Q: What does PET-OMat-S (machine-learned potential) give for TiAu5As (P4/mmm)?
A: The formation energy from the elements is -0.06 eV/atom.

Q: What does PET-MAD-S 1.6+D3(BJ) (machine-learned potential) give for Hf3Pt2S7Se3 (P3m1)?
A: The formation energy from the elements is -1.27 eV/atom.